rutile SnO2 (P42/mnm), Ga on Sn's site next to Ta on Sn's site, charge 0, atom: O with 1 Ta at 1.93 Å, 1 Sn at 2.08 Å and 1 Ga at 2.16 Å, 1.9 Å from the defect; PBEsol ΔSCF on r2SCAN geometries (remark: such values missed their lab check); O 1s core-level shift relative to the perfect crystal: -0.02 eV
gaseous Ga(SiH3)2⁻, singlet, anion of: bis(silyl)gallium; ωB97X-D3(BJ); center–ligand internuclear distance R(Ga–Si): 2.520 Å; angle subtended at Ga by two Si atoms: 83 degrees
polar orthorhombic (Pca21) ZrO2 with Ce on 6.25% of the cation sites, (111) film at -3% biaxial strain, one quasi-random Zr30Ce2O64 cell, single domain, axis 1 the long one and 3 along the polarization as counted from fluorite; PBEsol (remark: not checked against measurements); out-of-plane d33,f of a substrate-clamped film: -6.69 pm/V
RuO₃ adsorbed on the Ru(0001) surface precovered with 3.9 × 10^14 C atoms/cm², 1.02 nm² cell; optB88-vdW//rev-vdW-DF2 (remark: the same calculation in rev-vdW-DF2 missed its lab check on clean surfaces; the layer rearranges into a higher form than its reference, and a lower one may exist; an adsorbed state may be short-lived; the search may have missed a lower arrangement of the layer); adsorbate binding energy (negative = attractive): -3.86 eV; change in adsorption energy relative to the clean surface (positive = weaker binding): 1.02 eV
silicon carbide (P6₃mc, hexagonal), 4H polytype, in biaxial tension in (10-10), equal strains in the plane, free along its normal; r2SCAN; stiffness of the softest long-wavelength acoustic mode at 10% biaxial strain: 99.8 GPa; stiffness of the softest long-wavelength acoustic mode at 14% biaxial strain: 61.2 GPa
MgAl2O4 spinel (Fd-3m), Mo on Al's site; DD-RSH-CAM; nearest-neighbour Mo–O distance, charge state +3: 1.88 Å; Mo dopant offset from the lattice site at q = +3: 0.00 Å; nearest-neighbour Mo–O distance, charge state +2: 1.88 Å; Mo dopant offset from the lattice site at q = +2: 0.00 Å; nearest-neighbour Mo–O distance, charge state +1: 2.00 Å; Mo dopant offset from the lattice site at q = +1: 0.00 Å
the gas-phase dissociation GaH(NH2)2 → Ga(NH2)2 + H; ωB97M-V//ωB97X-D3(BJ) (remark: not checked against measurements); dissociation energy at 0 K: 3.56 eV
rhodium (Fm-3m, cubic), helium in an interstitial position (Heᵢ), another low site, He next to 4 Rh, 1.65 Å from the nearest ideal Rh site; r2SCAN+rVV10 on rescaled r2SCAN geometries (remark: not checked against measurements); energy above the r2SCAN ground-state configuration (He coordinated by 6 Rh, ZPE not included): 0.17 eV
oxygen interstitial (O_i) in amorphous In-Ga oxide with In:Ga = 1:2, at a site where it rests at charge 0 as a peroxide ion, with O bonded to Ga at 1.90 Å, Ga at 2.05 Å, and O bonded to Ga at 1.97 Å, Ga at 2.01 Å; HSE06 (relaxed in HSE06) (remark: a learned potential made the glass; not checked against measurements, and a related check on crystals missed; one site in one model; includes a lasting rearrangement of the glass); (-1/0) charge transition level below the CBM: 0.92 eV; (-2/0) charge transition level above the VBM: 1.69 eV; (-1/0) charge transition level above the VBM: 2.17 eV
bare Ge(001)-2×1, band of the Si-Si stretch of SiH3 bonded to Si (one mode per cell) at the reacting site after the step Si2H6(g) → Si2H5* + H* (at neighbouring atoms of two dimers in one row (bare Ge and bare Ge)), 2.6 nm² cell; r2SCAN+rVV10 (remark: the product may have lower forms); d_avg of the bonds involved in the stretching mode: 2.336 Å; Cartesian force constant of the bonded pair projected onto the bond axis: 9.5 eV/Å²; contribution of the assigned motion to the band: 78 %
amorphous TiO₂ with 4.1 OH per 100 Å² of surface, reaction O-H* + Ru(EtCp)2 → O-Ru(EtCp)* + EtCpH (Ru(EtCp)2 = bis(ethylcyclopentadienyl)ruthenium) at a full inhibitor layer of ethanol (bound by EtOH + OH* → C2H5O* + H2O; 4.1 per nm²), less one molecule per cell,, 1.46 nm² cell; r2SCAN+rVV10 (remark: not checked against measurements; one patch of a glass that a learned potential made; the separated products may be too high); reaction energy to the fully separated products, referenced to the separated reactants: 2.09 eV
interstitial O at the Σ3 (112)[1-10] symmetric tilt grain boundary in fluorite CoSi2, most stable interstitial site, one solute atom per 1.04 nm²; r2SCAN (remark: not checked against measurements); segregation energy relative to an interstitial site in bulk CoSi₂ (negative = favourable): -1.28 eV
gaseous Ga(OAc)2, name: bis(acetato)gallium; PBE0-D3(BJ)//ωB97X-D3(BJ) (remark: not checked against measurements); vertical ionization energy: 8.03 eV; AIE: 6.43 eV; EA (vertical): 1.17 eV; adiabatic electron affinity including structural rearrangement of the anion: 2.25 eV; vertical detachment energy (VDE) of the structurally rearranged anion: 3.67 eV
tantalum disilicide (P6₂22, hexagonal), fluorine in an interstitial position (Fᵢ), under 1 bar of F2, if no compound forms; r2SCAN+rVV10 on rescaled r2SCAN geometries (remark: not checked against measurements); log₁₀ solubility of F (F/host atomic ratio) at 100 °C: -16.3; log₁₀ solubility of F (F/host atomic ratio) at 400 °C: -10.9; log₁₀ solubility of F (F/host atomic ratio) at 800 °C: -8.3
the reactant complex of the gas-phase oxidative addition Rh(MeCp) + SiH2Cl2 → Rh(SiH2Cl)(MeCp)Cl, triplet; ωB97X-D3(BJ); Si-Cl internuclear distance for the bond broken in going from reactants to products: 2.08 Å; Mayer bond order of the Si–Cl bond broken in the reaction: 1.07; Rh–Si distance (bond formed in the reaction): 2.28 Å; Mayer bond order of the Rh–Si bond formed in the reaction: 0.85; Rh–Cl distance (bond formed in the reaction): 3.30 Å; Mayer bond order of the Rh–Cl bond formed in the reaction: 0.08
zincblende GaN with 2.08% of the cations replaced by Zn and 2.08% of the anions by O, stress-free, one quasi-random Ga47ZnN47O cell; r2SCAN+rVV10 (remark: not checked against measurements); a-axis length: 4.491 Å